First-principles data

Compound & Space group & System & Method & Computed band gap [eV] \\
\hline
LaTaO4 & Cmc21 & +2.25% shear strain between [001] and [100] & mBJ & 4.37 \\